Computed values

crystal & symmetry & system & theory & remark & top zone-centre optical mode [1/cm] \\
\hline
Pd3CuNi2In6 & No. 148 & - & r2SCAN & without LO-TO splitting & 213 \\
AuGeTaO5 & No. 15 & - & PBEsol & without LO-TO splitting & 907 \\
Ti2RuSi2 & No. 71 & (001) in-plane biaxial strain of +0.8% & r2SCAN & without LO-TO splitting & 488 \\
K2PtSe2 & Immm & +1.5% shear strain between [100] and [010] & r2SCAN & without LO-TO splitting & 215 \\
Rb2TiCl2Br4 & No. 12 & - & r2SCAN & without LO-TO splitting & 335 \\
ZrGaAl2 & I4/mmm & at 5 GPa & MACE-MPA-0 (machine-learned potential) & without LO-TO splitting & 306 \\
BaTa2O6 & P-31m & - & PET-OMat-S (machine-learned potential) & without LO-TO splitting & 744 \\
Cu2CdSiSeTe3 & Cm & - & SevenNet-l3i5 (machine-learned potential) & without LO-TO splitting & 343 \\
GaIn4As3P2 & No. 160 & at a pressure of 2 GPa & r2SCAN & without LO-TO splitting & 342 \\
α-TiNBr & Pmmn & - & r²SCAN+D3(BJ) & without LO-TO splitting & 664 \\
RbLiZnO2 & No. 156 & - & PBEsol & without LO-TO splitting & 551 \\
YScNi4Ga2 & No. 187 & - & PBEsol & without LO-TO splitting & 256 \\
AuHg2BSe4 & No. 82 & - & r2SCAN & without LO-TO splitting & 519 \\
PbZnSSe & P63mc & at 1 GPa & rVV10 & without LO-TO splitting & 241 \\
CaNbP2 & No. 166 & - & PBEsol & without LO-TO splitting & 375 \\
Hg3S2Se & No. 31 & - & r2SCAN & without LO-TO splitting & 267 \\
Ti2SiC & No. 160 & - & PBEsol & without LO-TO splitting & 655 \\
MgHgSe2 & No. 156 & - & SevenNet-l3i5 (machine-learned potential) & without LO-TO splitting & 268 \\
W2Se3Te & No. 156 & (0001) in-plane biaxial strain of +1.5% & optB88-vdW & without LO-TO splitting & 282 \\
CdHgS2 & No. 156 & - & PET-OMAD-S (machine-learned potential) & without LO-TO splitting & 290 \\
Cu2Sc2SeSTe2 & C2 & - & r2SCAN & without LO-TO splitting & 361 \\
SnPb3S3Se & R3m & - & PET-MAD-S 1.6 (machine-learned potential) & without LO-TO splitting & 238 \\
A15 Ti3Ir & - & - & PBEsol & without LO-TO splitting & 325 \\
In2SnS & No. 122 & - & r2SCAN & without LO-TO splitting & 223 \\
Au2Al2SSe3 & No. 5 & - & r2SCAN & without LO-TO splitting & 392 \\
NbNi2Si2 & No. 139 & - & PET-OMat-S (machine-learned potential) & without LO-TO splitting & 536 \\
Pb2Sn2SSe3 & No. 25 & - & PET-OMat-S (machine-learned potential) & without LO-TO splitting & 182 \\
W2RuPt & No. 123 & - & PET-OMAD-S (machine-learned potential) & without LO-TO splitting & 210 \\
Ta3In & No. 123 & - & PBEsol & without LO-TO splitting & 184 \\
WPtRh & No. 129 & in the unit cell of WPtCu & PBEsol & without LO-TO splitting & 274 \\
HgSnSe & No. 67 & (001) in-plane biaxial strain of +2% & rVV10 & without LO-TO splitting & 146 \\
InGa2Al3As6 & P3m1 & - & PBEsol & without LO-TO splitting & 373 \\